Calculated properties

With HSE12s, we obtain for the Ti_Sc defect (next to 3 As, 1 Ge and 2 Se) in Sc4GeAs2Se (space group P2/m, No. 10) (6.25% Ti substitution) an electronic DOS in a window of about ±0.4 eV centered on the Fermi energy of 0.172 states/eV per atom.
With DFT (r2SCAN), we obtain for a neutral Al-on-Pt antisite in BaPtAl2 (space group Cmcm) (32-atom cell) an average outward displacement of the defect's nearest neighbors of 0.096 Å and a largest displacement of a host atom of 0.140 Å.
With MACE-MPA-0 (machine-learned potential), we obtain for a neutral Ge vacancy in Mn4GaGe3 (space group R3) (32-atom cell, from the pure elements) a formation enthalpy of 1.81 eV.
With DFT-PBEsol, we obtain for the Se_S defect (site 2 of 2) in Y6SbP2S3 (space group P-1, No. 2) (1-in-9 replacement) a substitution energy of 0.42 eV.
With r2SCAN+D4, we obtain for Mg2ZnS2Se (space group Cmc21, No. 36) an effective mass of electrons of 0.23 mₑ.
Calculations on the neutral V_Ga defect in BaAu3Ga2 (space group P6/mmm, No. 191) (vs. pure elements, 36 atoms/cell) with DFT (r2SCAN) yield a formation enthalpy of 0.79 eV.
Calculations on HfMoSi (space group P-62m, No. 189) with PET-OMAD-S (machine-learned potential) yield a bulk modulus K of 179 GPa.
With DFT-PBEsol, we obtain for a (1 0 0) slab of Ti3GaC (space group P4/mbm, No. 127) (5.8 Å thick film) a work function Φ of 2.65 eV.
With hybrid DFT (HSE06), we obtain for Sr4PSbICl (space group P2/m, No. 10) a bulk modulus K of 26 GPa.
Calculations on the (010) surface of BaPtBi3 (space group Pmn21) (6.5 Å film) with vdW-DF-C09 yield an electronic DOS in a window of about ±0.2 eV centered on the Fermi energy of 0.718 states/eV per atom.
With DFT-PBEsol, we obtain for the N_S defect (site 1 of 6) in MgCd2S3 (space group P3m1, No. 156) (1-in-18 replacement) (remark: doubtful: the moment doesn't fit the electron count, so bands are partly filled on this k-mesh) a theoretical widest band gap in the vicinity of the Fermi level of 1.478 eV and a theoretical energy separation between the highest filled and lowest empty states of 0.000 eV.
Calculations on TiNbNi2 (space group Imma, No. 74) with DFT (r2SCAN) yield a volume per atom of 13.8 Å3/atom.
Calculations on ordered Ta0.25Nb0.75N (space group Imm2, No. 44) with PET-OMAD-S (machine-learned potential) yield a Hill shear modulus of 191.7 GPa, a Hill-averaged Young's modulus of 474.6 GPa and an isotropic Poisson ratio (VRH) of 0.238.
Calculations on a sheet of HfZrS2Se2 (space group P21/m) (2 layers) with HSE06+D3 yield an average nearest-neighbor distance ⟨dNN⟩ of 2.578 Å, a distance between the outermost atomic planes of 9.455 Å and an average interlayer distance d of 6.271 Å.
With hybrid DFT (HSE06), we obtain for the (110) surface of Fe3PtPd2 (space group Pmmm) (4.3 Å film) (remark: doubtful) a spin polarization near EF of -21.64 %.
Calculations on ZrTi2Pt2NiGe3 (space group Cm, No. 8) with DFT (LDA) (remark: doubtful: it includes the strain energy of another functional's geometry) yield a ΔEf of -0.87 eV/atom.
With DFT (r2SCAN), we obtain for a (1 0 0) slab of Ca2CdBi2 (space group Cmc21, No. 36) (9.5 Å thick film) a theoretical lowest direct bandgap of 0.644 eV.
Calculations on the W_In defect in rocksalt InSe (space group Fm-3m, No. 225) (1-in-16 replacement) with DFT (LDA) yield an electronic DOS in a window of about ±0.4 eV centered on the Fermi energy of 0.392 states/eV per atom.
With PET-OMat-S (machine-learned potential), we obtain for TiWNi2Si2 (space group P21/m) a ΔEf of -0.61 eV/atom.
Calculations on the neutral Bi_Ni defect in Ni3In2Bi (space group P-6m2, No. 187) (vs. pure elements, 36 atoms/cell) with DFT (r2SCAN) yield a formation enthalpy of 3.73 eV.
Calculations on Zn3Sb2 (space group P-1, No. 2) with DFT (r2SCAN) yield an electronic DOS in a window of about ±0.2 eV centered on the Fermi energy of 0.026 states/eV per atom.
With AM05, we obtain for Ta2CoAl3 (space group R-3m, No. 166) an electronic DOS in a window of about ±0.4 eV centered on the Fermi energy of 0.758 states/eV per atom.
Calculations on MgYAl (space group P31m, No. 157) with DFT (r2SCAN) yield a cell parameter a of 7.369 Å and a unit cell dimension c of 4.541 Å.
Calculations on the neutral Mg_Ta defect in Mg4Ta3MnN8 (space group R-3m, No. 166) (simulation box of 32 atoms) with HSEsol yield a total spin moment ms of the cell of 8.532 μB and a max. atomic spin moment ms of 4.208 μB.